[Ga(N$_{2}$H$_{5}$)(OH)(H$_{2}$O)$_{4}$]3+ in water, octahedral, singlet, ligand bound by 1 amine N, protonated at amine N; ligand, in any protonation state: hydrazine by ωB97M-V/SMD//B3LYP-D4 with no outer waters -> intrinsic atomic orbital charge on Ga 1.37 e, intrinsic atomic orbital charge on the N2H5 ligand 1.16 e, intrinsic atomic orbital charge on the hydroxide ligand -0.50 e, mean intrinsic atomic orbital charge per water ligand 0.24 e, intrinsic atomic orbital charge on the most positive H 0.455 e
clean Si(001)-2×1, strained by −3.0% in its plane, neutral C atom on Si's site, simulation cell of area 2.22 nm² by r2SCAN+rVV10 (remark: this method missed its lab check; includes a rearrangement of the surface) -> segregation energy from the ninth atomic layer to the third atomic layer (under a dimer row) (negative if favourable) -0.71 eV
amorphous In$_{2}$O$_{3}$, O atom (bonded to 3 In; to 4 In without the defect; 2.79 Å from the defect) at an O vacancy (charge +2; the missing O was bonded to 3 In; nearest metals In at 2.2 Å, In at 2.4 Å, In at 2.6 Å, In at 3.2 Å and In at 3.6 Å) by LAK on r2SCAN geometries (remark: such values missed their lab check; a learned potential made the glass) -> quadrupole coupling C_Q of ¹⁷O 5.07 MHz
ferroelectric orthorhombic hafnium oxide, complex of an O monovacancy and a Hf monovacancy ($\mathrm{V_{O}}$–$\mathrm{V_{Hf}}$), charge -1, spin 1/2, on the O site with 3 Hf at a mean 2.10 Å, about C1 symmetry, nucleus: Hf with 8 O at 2.05 to 2.71 Å, 2.71 Å from the atom with the most spin by hybrid DFT (HSE06) (remark: this charge is never the stable one; the electron may be partly the host's own; the isotropic part lacks core polarization) -> isotropic ¹⁷⁷Hf hyperfine coupling a -8.09 MHz, axial ¹⁷⁷Hf hyperfine coupling b (A∥ = a + 2b) -0.40 MHz
wurtzite zinc oxide (P6$_{3}$mc), Pt substitutional on Zn ($\mathrm{Pt_{Zn}}$), charge +1, spin 1/2, about Cs symmetry, nucleus: Pt with 5 O at 2.03 to 2.21 Å, part of the defect and with the most spin by hybrid DFT (HSE06) (remark: transition-metal guests' couplings missed their lab check; much of the isotropic part may be the PAW potential's error; the orbital term is left out, and may be large) -> isotropic ¹⁹⁵Pt hyperfine coupling a 1140 MHz
elementary step AlBrCl₂* → AlCl₂* + Br* at the Al/Sc-terminated (111) surface of Al₃Sc by r2SCAN+rVV10//rev-vdW-DF2 (remark: the same calculation in rev-vdW-DF2 missed its lab check) -> activation barrier from the adsorbed reactant 0.12 eV, energy of the transition state relative to the gas-phase reactant -1.89 eV
Si(100)-(2×1):H,OH (one of each per dimer, OH at the same end of every dimer in a row), band of the antisymmetric C-H stretch of CH3 bonded to Si (6 modes per cell) at the reacting site after the step O-H* + SiMe3(NMe2) → O-SiMe3* + HNMe2, simulation cell of 1.2 nm² by DFT-PBEsol (remark: the product may have lower forms) -> harmonic wavenumber (intensity-weighted mean) 3035 cm-1
zinc-blende cadmium sulfide, Cu in an interstitial position ($\mathrm{Cu_{i}}$) by r2SCAN with HSE06 band edges (remark: a lower state may be missing) -> highest stable charge 1 e, lowest stable charge 0.00 e
SiH3(NMe2) adsorbed on Si0.5Ge0.5(100)-(2×1), with one H on each dimer atom, coverage 0.82 per nm², intact by ωB97M-V//r2SCAN+rVV10 (remark: not checked against measurements; one random arrangement of the alloy) -> adsorption energy (negative if bound) -0.47 eV
CHCHCHC(ads) → CHCHC(ads) + CH(ads) on NiSi(010) (Ni–Si termination, axis order b < a < c) by harmonic transition-state theory on r2SCAN+rVV10//rev-vdW-DF2 (remark: the same calculation in rev-vdW-DF2 missed its lab check on barriers; the surface itself rearranges) -> log10 of the forward rate constant in s⁻¹ (200 °C) -6.1, log10 of the forward rate constant in s⁻¹ (300 °C) -2.7, log10 of the forward rate constant in s⁻¹ (400 °C) -0.4, log10 of the backward rate constant in s⁻¹ (300 °C, per site at unit coverages) -3.9
an O vacancy in amorphous In-Ga-Zn oxide (In:Ga:Zn = 2:1:1), 171-atom sample no. 1 by HISS (remark: a learned potential made the glass; not checked against measurements; corrected for the glass's own relaxation) -> long-range migration barrier from the deepest site (charge +2) 1.75 eV
the aqueous cleavage of the Si-O bond of Si(CH3)(OH)2-OSiH3 (a cluster model of a low-k organosilicate) by H3PO4 with H3O⁺, 3 further explicit waters, etchant at 1 mol/L, its parts already together, associative path by LC-ωPBE-D3(BJ)/SMD//B3LYP-D4 (remark: this method missed its lab check; the change with temperature is unreliable) -> log10 of the Eyring rate per bond in s⁻¹ (80 °C, 1 mol/L of preassociated etchant) 0.3, log10 of the Eyring rate per bond in s⁻¹ (160 °C, 1 mol/L of preassociated etchant) 0.6
WSi2 (I4/mmm), Ni migration by the vacancy mechanism, on Si's site, paired with a vacancy of Si by optB86b-vdW on r2SCAN geometries (remark: not checked against measurements; may not be converged with the cell's size; a lower, disordered structure isn't counted) -> solute-vacancy binding energy (positive if they attract) -0.39 eV
beta-Ga2O3 (C2/m), Fe on Ga's site next to interstitial H, charge +1, spin 5/2, on the Ga site with 6 O at a mean 2.00 Å, about Cs symmetry, nucleus: Fe with 6 O at 1.92 to 2.16 Å, part of the defect and with the most spin by r2SCAN on HSE06 geometries -> net spin on the atom (in its Voronoi cell) 4.181 electrons
Ni5Al3 (Cmmm), Ni vacancy, with the a axis shorter than b by DFT (r2SCAN) (remark: not checked against measurements) -> migration volume (along a) 2.2 Å³, Vineyard attempt frequency (along a) 12 THz, magnitude of the saddle's imaginary frequency (along a) 4.0 THz
the gas-phase reaction MoOF4 + Si(OH)(OSiH3)3 → Mo(OSi(OSiH3)3)(OH)F4, second reactant: a molecular model of a lone silanol; surface modeled: silica by transition-state theory with Eckart tunneling on r2SCAN-D4//ωB97X-D3(BJ) (ωB97X-V for some structures) (remark: not checked against measurements) -> log10 of the rate constant in cm³ molecule⁻¹ s⁻¹ (100 °C, high-pressure limit) -24.1, log10 of the rate constant in cm³ molecule⁻¹ s⁻¹ (200 °C, high-pressure limit) -22.6, log10 of the rate constant in cm³ molecule⁻¹ s⁻¹ (300 °C, high-pressure limit) -21.5, log10 of the rate constant in cm³ molecule⁻¹ s⁻¹ (400 °C, high-pressure limit) -20.7